DFT results

Calculations on NVZr (P3m1) with r2SCAN meta-GGA yield a volumetric mass density of 6.503 g/cm^3, an average nearest-neighbor distance ⟨dNN⟩ of 2.117 Å, an a-axis lattice constant of 3.076 Å, a unit-cell parameter c of 4.866 Å and an average distance from the Zr site to its 3 nearest neighbors of 2.246 Å.
With DFT (PBEsol), we obtain for Fe₅Ir (C2/m) a softest optical mode frequency at q = 0 (negative if unstable) of 143.0 cm^-1.
Calculations on GeKTl (P6̄m2) with HSE06 hybrid DFT yield a near-Fermi-level density of states (DOS, window half-width ≈ 0.2 eV) of 0.067 states/eV per atom.
Calculations on TaRh2Al (P4/mmm) with DFT-LDA yield an enthalpy of formation of -0.8 eV/atom.
With HSE06+D3(BJ), we obtain for B₂C₈HgN₈ (P3̄m1) an average electron effective mass of 1.36 m0.
Calculations on GaAlNSb (Pmn21) with PBEsol+D4 yield an enthalpy of formation of -0.2 eV/atom.
Calculations on MgS₃Zn₂ (P3̄m1) with DFT (PBEsol) yield a volume per atom of 16 Å³ per atom.
With r2SCAN meta-GGA, we obtain for Mo₂Nb (Cmcm) (at 2 GPa) a softest optical mode frequency at q = 0 (negative if unstable) of 142.0 cm^-1.
With HSE06 hybrid DFT, we obtain for RbSnInCl6 (P312) a G_VRH of 3.51 GPa, a Young's modulus (Voigt–Reuss–Hill average) of 9.66 GPa, a second-order elastic constant C11 of 24.40 GPa, a second-order elastic constant C12 of 19.86 GPa, a second-order elastic constant C13 of 8.59 GPa and a second-order elastic constant C33 of 11.50 GPa.
With optPBE-vdW, we obtain for ilmenite-type MnO₃Zn a volume per atom of 10 Å³ per atom.
With HSE12s, we obtain for HgPbS (P3m1) (remark: doubtful: it relaxed to a cell whose proportions differ from the given one's by over 8%) a volume per atom of 30 Å³ per atom.
With PET-OMat-S (machine-learned potential), we obtain for Cu₄YZn₂ (I4/mmm) (remark: without LO-TO splitting) a highest optical phonon frequency at Γ of 266 cm^-1.
Calculations on AtO₂Sb (Cmcm) with r2SCAN+D3(BJ) yield a softest optical mode frequency at q = 0 (negative if unstable) of -32.22 cm^-1.
Calculations on C₄Nb₃Ta (Pm3̄m) with r2SCAN-L yield a calculated VBM–CBM gap of 0.0 eV.
With GW (G₀W₀@HSE06), we obtain for Li₄S₃Te (P1) a calculated VBM–CBM gap of 3.2 eV.
Calculations on Br₃ClRb₄ (Pm3̄m) (-1.2% uniaxial strain along [110]) with PBEsol+D3(BJ) yield a calculated smallest direct gap of 4.626 eV.
With r2SCAN+rVV10, we obtain for Mg4SnSe2Te3 (R3m) (-1% biaxial strain in the (0001) plane) a strain energy per atom of 1.634 meV atom⁻¹ and an average in-plane stress (σxx + σyy)/2 (tensile > 0) of -1.068 GPa.
Calculations on FeGa₅Hf (P4/mmm) (-3.6% uniaxial strain along [100], other dimensions held) with AM05 yield a calculated VBM–CBM gap of 0.0 eV.
With HSE06 hybrid DFT, we obtain for CuGeSiTa (P4/nmm) (remark: without LO-TO splitting) a highest optical phonon frequency at Γ of 333 cm^-1.
Calculations on Ge₂PdPtS₄Se₂ (Cm) with optB88-vdW yield a calculated VBM–CBM gap of 0.9 eV.
With HSE06 hybrid DFT, we obtain for B₂S₆SnTi (R3̄) (+1% biaxial strain in the (0001) plane, other dimensions held) a calculated VBM–CBM gap of 1.1 eV.
Calculations on AgPd₂Pt (P4/mmm) with SevenNet-0 (machine-learned potential) yield a G_VRH of 45.67 GPa, a Young's modulus (Voigt–Reuss–Hill average) of 125.0 GPa, a second-order elastic constant C11 of 253.2 GPa, a second-order elastic constant C12 of 82.78 GPa, a second-order elastic constant C13 of 139.2 GPa and a second-order elastic constant C33 of 191.8 GPa.
Calculations on orthorhombic nickel monogermanide (Pnma) with PET-OMAD-S (machine-learned potential) yield a softest optical mode frequency at q = 0 (negative if unstable) of 103.1 cm^-1.
With MACE-MPA-0 (machine-learned potential), we obtain for Cs2KOI (P4/mmm) a volume per atom of 39 Å³ per atom.